WC run on Mg₄Pt₂GaGe, (11-20)-cut slab, roughly 11 angstroms thick, using the ordered phase's crystallographic axes, outermost magnesium atoms replaced by silver (remark: doubtful) finished: N(E) within ~0.2 eV of EF = 0.464 states/eV per atom
DFT-HSE06 run on W (tungsten) in Pm-3n, No. 223, (311) surface plane, thickness t = 3.6 Å finished: N(E) within ~0.2 eV of EF = 0.776 states/eV per atom
DFT-HSE06 run on CaZn₂Al₂, (100)-cut slab, film thickness ~8 Å (remark: doubtful) finished: N(E) within ~0.2 eV of EF = 0.370 states/eV per atom
optPBE-vdW run on CaF2-type nickel disilicide, (311) surface plane, thickness t = 19.5 Å finished: N(E) within ~0.2 eV of EF = 0.266 states/eV per atom
DFT-PBEsol run on EuRu2As2, (101) film, about 8 Å thick finished: N(E) within ~0.2 eV of EF = 1.415 states/eV per atom, spin polarization ratio near the Fermi energy = 40.45 %, largest on-site spin moment = 6.755 Bohr magnetons
SCAN+rVV10 run on Zr₃C₂N in P-3m1, No. 164, (10-10) surface plane, thickness t = 11.4 Å finished: N(E) within ~0.2 eV of EF = 0.389 states/eV per atom
DFT-r2SCAN run on RuIrCo₃ in Imm2, No. 44, (010) surface plane, thickness t = 5.3 Å finished: N(E) within ~0.2 eV of EF = 1.036 states/eV per atom, spin polarization ratio near the Fermi energy = -14.37 %, largest on-site spin moment = 2.063 Bohr magnetons
DFT-HSE06 run on Sc2FePt in P4/mmm finished: N(E) within ~0.2 eV of EF = 0.204 states/eV per atom
DFT-PBEsol run on V2S3 in R-3c, (10-11) surface, 7.0 Å film (remark: doubtful) finished: N(E) within ~0.2 eV of EF = 0.621 states/eV per atom, spin polarization ratio near the Fermi energy = 43.13 %, largest on-site spin moment = 1.200 Bohr magnetons
DFT-HSE06 run on Ti₄SnBiN₂ in P-6m2, No. 187 finished: N(E) within ~0.2 eV of EF = 0.440 states/eV per atom
DFT (LDA) run on V₃S₂ in I4/mmm, No. 139, 2D sheet, 3 ML finished: N(E) within ~0.2 eV of EF = 0.647 states/eV per atom
r2SCAN+SOC run on LaAu₄ in I4/mmm, No. 139 finished: N(E) within ~0.2 eV of EF = 0.355 states/eV per atom
r2SCAN+rVV10+SOC run on V₃Rh₂Pt in P4/mmm, No. 123, (110) surface plane, thickness t = 5.7 Å finished: N(E) within ~0.2 eV of EF = 1.103 states/eV per atom
DFT-r2SCAN run on Ba₂IrO₄ in I4/mmm, No. 139, (100) surface plane, thickness t = 10.0 Å finished: N(E) within ~0.2 eV of EF = 0.564 states/eV per atom
SOGGA run on HfTi₂C₂ in R-3m, No. 166, (11-20) surface plane, thickness t = 9.4 Å finished: N(E) within ~0.2 eV of EF = 0.755 states/eV per atom
DFT-PBEsol run on TaMo₆ in I4/mmm, No. 139, (100) surface plane, thickness t = 4.7 Å finished: N(E) within ~0.2 eV of EF = 1.146 states/eV per atom
r2SCAN+SOC run on La3Ga2Ge4 in C2/m, (010) surface, 8.5 Å film finished: N(E) within ~0.2 eV of EF = 0.407 states/eV per atom
HSEsol run on IrRhCoAl₃ in P4mm, No. 99, (110) surface plane, thickness t = 8.3 Å finished: N(E) within ~0.2 eV of EF = 0.262 states/eV per atom, spin polarization ratio near the Fermi energy = -4.83 %, largest on-site spin moment = 1.557 Bohr magnetons
DFT-HSE06 run on Ca₃InGa, (001)-cut slab, t_film ≈ 8 Å, surface ∥ parent {110}_tet, Li replacing the outermost Ca finished: N(E) within ~0.2 eV of EF = 0.340 states/eV per atom
DFT-PBEsol run on AuInSn₂ in R3m, No. 160, (11-20) surface plane, thickness t = 8.7 Å (remark: doubtful) finished: N(E) within ~0.2 eV of EF = 0.401 states/eV per atom
optPBE-vdW run on Ti₄Fe₂As₃, (010)-cut slab, approximately 11 Å in thickness, {10-10}-oriented in the parent hexagonal frame, zirconium in place of the outermost titanium finished: N(E) within ~0.2 eV of EF = 0.887 states/eV per atom, spin polarization ratio near the Fermi energy = -21.50 %, largest on-site spin moment = 2.077 Bohr magnetons
DFT-PBEsol run on Y₂Au₂Pb, (100)-cut slab, t ≈ 8 Å, outermost Au atoms replaced with Cu finished: N(E) within ~0.2 eV of EF = 0.714 states/eV per atom
r2SCAN+D3(BJ)-ATM run on ScZrIn in P6₃/mmc, No. 194, (10-10) surface plane, thickness t = 13.0 Å (remark: doubtful: the cells may differ in a second way, such as a distortion that only some of them made, so their differences needn't come from the stated change) finished: N(E) within ~0.2 eV of EF = 1.285 states/eV per atom
DFT-PBEsol run on NbRuCu in I4mm, No. 107, (110) surface plane, thickness t = 6.8 Å finished: N(E) within ~0.2 eV of EF = 0.829 states/eV per atom